Benchmark for C15 CeOs2

### Band gap
| source | value | notes |
|---|---|---|
| expt. | 0 eV | C15 (MgCu2 type), a metal, no gap |
| DFT-HSE06 | 0.00 eV | calculated |
| DFT-PBE | 0.00 eV | calculated |
| DFT-r2SCAN | 0.00 eV | calculated |